MeNH2 adsorbed on fluorinated α-Al2O3(0001), with 15.3 bridging F per nm², molecular adsorption, coverage 0.73 nm⁻² by RPA+rSE@PBEsol//r2SCAN+rVV10 (remark: not checked against measurements) -> binding energy to the surface (negative if bound) -0.25 eV
bare wurtzite ZnO(10-10), reaction ZnCl2(NH3)* + 2 H* (on O) → Zn vacancy holding 2 H + ZnCl2(NH3)(g) at a top Zn atom (originally bonded to 3 O), 1.34 nm² cell by HSE06-D3(BJ)//r2SCAN+rVV10 (remark: not checked against measurements; a state may be metastable) -> desorption energy of the volatile etch product 3.36 eV
removal of CO from gaseous MnH(CO)2 to leave MnH(CO) by B2GP-PLYP-D3(BJ)//ωB97X-D3(BJ) (remark: not checked against measurements; a ground state's spin is unsure; spin-contaminated) -> bond dissociation energy at 0 K 0.67 eV
amorphous InGaZnO4 of low density (4.75 g/cm³), Ga atom (bonded to 4 O; 3.27 Å from the defect) at interstitial H (charge -1; as H on metal; nearest metals Zn at 1.7 Å, In at 1.8 Å, Zn at 2.9 Å, In at 3.2 Å and Ga at 3.3 Å) by LAK on r2SCAN geometries (remark: such values missed their lab check; a learned potential made the glass; usually not the lowest form at this charge; the sign means little, as η is near 1) -> quadrupole interaction constant C_Q of the ⁷¹Ga nucleus -16.3 MHz